According to MS1, hexagonal intermetallic AgCeCu₂ (P6₃/mmc, no. 194) (remark: doubtful) has a spin polarization around the Fermi energy of 67.21 %. At the mBEEF level, tetragonal V₂CoNiSi₂ (vanadium cobalt nickel silicide) (P4̄m2, no. 115) (biaxially strained by +1% in the (001) plane) (remark: doubtful) shows a spin polarization around the Fermi energy of 91.18 %. According to GGA-PBEsol, tetragonal intermetallic Co₂Sn₃ (P4̄c2, no. 116) (biaxially strained by -1% in the (001) plane) (remark: doubtful) has a spin polarization around the Fermi energy of -8.75 %, a maximum local spin moment of 0.455 Bohr magnetons and an E_strain of 2.557 meV per atom. According to DFT-LDA, Sc3CoPt2 (P4/mmm) (+1.5% biaxial strain in the (001) plane) (remark: doubtful) has a spin polarization around the Fermi energy of -3.86 % and a maximum local spin moment of 0.190 Bohr magnetons. According to r2SCAN meta-GGA, tetragonal intermetallic Zr₂TaMn₃ (P4/mmm, no. 123) (remark: doubtful) has a spin polarization around the Fermi energy of -36.46 %. According to HSE06 hybrid DFT, hexagonal HoFe₃B₂ (holmium iron boride) (P6/mmm, no. 191) has a spin polarization around the Fermi energy of -53.32 % and a maximum local spin moment of 3.403 Bohr magnetons. According to GGA-PBEsol, monoclinic Ca₂IrInO₆ (calcium iridium indium oxide) (C2/m, no. 12) (in the Sr₂IrInO₆ lattice) (remark: doubtful) has a spin polarization around the Fermi energy of -74.23 %. According to r2SCAN+D3(BJ), monoclinic C₂CuN₂Se₂ (C2/m, no. 12) (at 1 gigapascals) has a spin polarization around the Fermi energy of -10.35 %. At the GGA-PBEsol level, orthorhombic CdCoF₅ (cadmium cobalt fluoride) (Immm, no. 71) (applied [010]–[001] shear of +2.4%) (remark: doubtful: two programs disagree under PBEsol) shows a spin polarization around the Fermi energy of -86.25 %. According to r2SCAN meta-GGA, rhombohedral CaCuCl₆ (calcium copper chloride) (R3̄, no. 148) has a spin polarization around the Fermi energy of 28.84 % and a maximum local spin moment of 0.562 Bohr magnetons. At the rev-vdW-DF2 level, MoSn2S2Se4 (C2/m) (remark: doubtful) shows a spin polarization around the Fermi energy of 18.76 %. At the r2SCAN+D3(BJ) level, Hf2VS6 (R-3) shows a spin polarization around the Fermi energy of 93.98 % and a maximum local spin moment of 1.207 Bohr magnetons.